Within DFT-r2SCAN, W substituting for V in Ti4VGe3 (C2/c) (1 in 4) is found to have a substitutional energy of 0.48 eV.
Within DFT-PBEsol, hafnium incorporated on the zirconium sublattice in ZrNi2Al5 (C2/m) (1/4 substitution) is found to have a substitutional energy of 0.40 eV.
Antimony incorporated on the tin sublattice in HfCuSn (I4/mmm) (1/10 substitution) was studied in r²SCAN+rVV10, where its substitutional energy equals -0.34 eV.
Within SevenNet-l3i5 (machine-learned potential), sodium incorporated on the rhodium sublattice in Ti2Rh (I4/mmm) (1/9 substitution) is found to have a substitutional energy of 4.25 eV.
Within MACE-MPA-0 (machine-learned potential), phosphorus incorporated on the sulfur sublattice (next to 2 Cd and 2 Mg) in Mg3Cd3S2Te4 (P1) (1/6 substitution) is found to have a substitutional energy of 1.55 eV.
Rubidium incorporated on the barium sublattice in BaPtPdAl2 (Cmme) (1/6 substitution) was studied in DFT-PBEsol, where its substitutional energy equals 1.89 eV.
Al substituting for Bi (site 2 of 2) in Bi3Se4 (R-3m) (1 in 12) was studied in r²SCAN+D3(BJ), where its substitutional energy equals -0.41 eV.
P substituting for Se (site 2 of 2) in MgZnSe2 (Pmc21) (1 in 16) was studied in PET-OMat-S (machine-learned potential), where its substitutional energy equals 1.80 eV.
Zirconium incorporated on the tantalum sublattice (site 2 of 2) in SrTa2V2O11 (Cm) (1/4 substitution) was studied in DFT-PBEsol, where its substitutional energy equals 1.26 eV.
Within AM05, Sb substituting for As in Rh2Ni2AsP (P4mm) (1 in 4) (remark: doubtful: it includes the strain energy of another functional's geometry) is found to have a substitutional energy of 0.74 eV.
Sb substituting for Sn in Ti3Sn (Pm-3m) (1 in 8) was studied in DFT-r2SCAN, where its substitutional energy equals -0.37 eV.
Silver incorporated on the copper sublattice (site 2 of 3) in TiCu3Zn4 (P4/mmm) (1/12 substitution) was studied in DFT-HSE06 (remark: doubtful: it includes the strain energy of another functional's geometry), where its substitutional energy equals 0.24 eV.
Within optB88-vdW, chlorine incorporated on the tellurium sublattice (3-fold site) in AsTe2 (C2/m) (1/24 substitution) (remark: doubtful: it includes the strain energy of another functional's geometry) is found to have a substitutional energy of -1.07 eV.
Lead incorporated on the gallium sublattice (10-fold site) in ScPdGa4 (P2_1/m) (1/16 substitution) was studied in WC (remark: doubtful: it includes the strain energy of another functional's geometry), where its substitutional energy equals 0.84 eV.
Within PET-OMAD-S (machine-learned potential), W substituting for Ti in B11 TiAg (P4/nmm) (1 in 16) is found to have a substitutional energy of 0.89 eV.
Zn substituting for Co in Zr6CoSi2 (P31m) (1 in 6) was studied in DFT-HSE06, where its substitutional energy equals -0.46 eV.
Within DFT-HSE06, gallium incorporated on the tin sublattice in ordered HfSn0.5Ge0.5O4 (Cmm2) (1/4 substitution) (remark: doubtful: it includes the strain energy of another functional's geometry) is found to have a substitutional energy of 2.26 eV.
Within DFT-PBEsol, nitrogen incorporated on the oxygen sublattice (3-fold site) in MgRh2BiO6 (R3) (1/24 substitution) is found to have a substitutional energy of 2.84 eV.
Within r²SCAN+D3(BJ)-ATM, selenium incorporated on the sulfur sublattice in RbAuZnS2 (C2/m) (1/12 substitution) is found to have a substitutional energy of 0.30 eV.
Iron incorporated on the manganese sublattice in MgMnC2O6 (R-3) (1/4 substitution) was studied in DFT-PBEsol, where its substitutional energy equals 1.29 eV.
Within SOGGA, tungsten incorporated on the niobium sublattice in Ta2NbSi2 (P4/mbm) (1/6 substitution) is found to have a substitutional energy of 0.84 eV.
Cd substituting for Ag (4-fold site) in Ba2Ag3GaSn4 (P-4m2) (1 in 12) was studied in SG4 (remark: doubtful: it includes the strain energy of another functional's geometry), where its substitutional energy equals -0.13 eV.
Within rev-vdW-DF2, Zn substituting for Au (site 2 of 2) in Sc5ZrAu4 (P4/mmm) (1 in 16) (remark: doubtful: it includes the strain energy of another functional's geometry) is found to have a substitutional energy of 0.86 eV.
Within DFT-PBEsol, selenium incorporated on the oxygen sublattice in cubic SrTiO3 (1/24 substitution) (remark: doubtful: the cell's symmetry or starting geometry may have kept it from a lower structure) is found to have a substitutional energy of 6.24 eV.
Se substituting for Zn in stannite Cu2ZnSiTe4 (I-42m) (1 in 4) was studied in DFT-HSE06 (remark: doubtful: it includes the strain energy of another functional's geometry), where its substitutional energy equals 2.44 eV.
Zn substituting for Cd (site 2 of 3) in Cd3PCl3 (Pm) (1 in 12) was studied in DFT-HSE06, where its substitutional energy equals -0.17 eV.
Ruthenium incorporated on the iridium sublattice (5-fold site) in Ir5Ge7 (I4mm) (1/15 substitution) was studied in PET-OMat-S (machine-learned potential), where its substitutional energy equals 0.18 eV.
Platinum incorporated on the silver sublattice in BaPdAg (P-6m2) (1/12 substitution) was studied in PET-OMAD-S (machine-learned potential), where its substitutional energy equals -0.48 eV.
Pd substituting for Rh (site 1 of 3) in Zr3MoRh2 (P-3m1) (1 in 12) was studied in DFT-HSE06, where its substitutional energy equals 0.86 eV.
Within DFT (LDA), zinc incorporated on the aluminum sublattice in pseudobrookite-type Al2TiO5 (1/12 substitution) (remark: doubtful: it includes the strain energy of another functional's geometry) is found to have a substitutional energy of 6.35 eV.
Within DFT-r2SCAN, iron incorporated on the nickel sublattice in CuAl2-type Ta2Ni (1/8 substitution) is found to have a substitutional energy of 0.74 eV.
Chlorine incorporated on the selenium sublattice (next to 1 Cd and 3 Zn) in ordered Cd0.5Zn0.5Se (C2) (1/18 substitution) was studied in vdW-DF3-opt1 (remark: doubtful: it includes the strain energy of another functional's geometry), where its substitutional energy equals 0.42 eV.